Simulation summary

Compound	Symmetry	Functional	Result
PdTeIBr	P1̄	HSE06	calculated Eg^dir 1.26 eV; calculated E_gap with SO coupling 0.76 eV; calculated direct band gap with SOC 1.24 eV
Sr₂Rh₃PdSn₄	P4̄m2	r²SCAN	mean atomic volume 23 Å^3/atom